{"compound": "Ru2PtCuAl2", "space_group": "P-4m2", "method": "MACE-MPA-0 (machine-learned potential)", "remark": "without LO-TO splitting", "highest optical phonon frequency at Γ [cm^-1]": 331}
{"compound": "SnSSe", "space_group": "P3m1", "method": "LDA (VWN)", "remark": "doubtful: the gap is so narrow that the bands may be inverted", "electron effective mass m* [m0]": 0.28}
{"compound": "InSbSeTe2", "space_group": "P21/m", "method": "DFT-LDA", "remark": "without LO-TO splitting", "highest optical phonon frequency at Γ [cm^-1]": 178}
{"compound": "hexagonal boron nitride", "system": "uniaxially strained by +0.75% along [1-100]", "method": "rVV10", "a [Å]": 2.532, "lattice parameter c [Å]": 6.659, "crystallographic density Dx [g/cm3]": 2.239, "avg. NN distance rNN [Å]": 1.457, "d_min(B–first shell) [Å]": 1.457, "maximum first-shell bond length around boron [Å]": 1.463, "experiment": "unstrained BN (hexagonal (h-BN), P63/mmc): a = 2.5, c = 6.66 Å; unstrained BN (hexagonal, P63/mmc): density = 2.29 g/cm³"}